[r2SCAN+rVV10] KTiO2 [R-3m]: plasmonic quality −ε1/ε2 at 633 nm = 0.00, reflectance at 633 nm = 5 %, contrast of the reflectance between polarisations at 633 nm = 10 points
[r²SCAN] antiperovskite Sc3AlC [Pm-3m]: plasmonic quality −ε1/ε2 at 633 nm = 0.00, reflectance at 633 nm = 40 %, transmittance of daylight through a film 10 nm thick = 25 %, contrast of the reflectance between polarisations at 633 nm = 0 points, mean ε2 of the transitions between bands from 800 to 2500 nm = 18.7, mean absorption of a small sphere in water from 700 to 1350 nm = 5.1 μm² per μm³
[r2SCAN+D4] Zr2BCl2 [P-3m1]: plasmonic quality −ε1/ε2 at 633 nm = 0.00, reflectance at 633 nm = 36 %, share of sunlight that a flat surface absorbs = 62 %
[r2SCAN+rVV10] YGaI [P-3m1]: plasmonic quality −ε1/ε2 at 633 nm = 0.00, reflectance at 633 nm = 46 %
[r2SCAN+rVV10] KTaTe2 [P21/m]: plasmonic quality −ε1/ε2 at 633 nm = 0.00, reflectance at 633 nm = 31 %, transmittance of daylight through a film 10 nm thick = 53 %, contrast of the reflectance between polarisations at 633 nm = 3 points
[r2SCAN+rVV10] KTlGe [P63/mmc]: plasmonic quality −ε1/ε2 at 633 nm = 0.00, reflectance at 633 nm = 37 %, transmittance of daylight through a film 10 nm thick = 29 %, contrast of the reflectance between polarisations at 633 nm = 32 points
[r²SCAN] CaBiI [P21/m]: plasmonic quality −ε1/ε2 at 633 nm = 0.54, reflectance at 633 nm = 60 %, transmittance of daylight through a film 10 nm thick = 74 %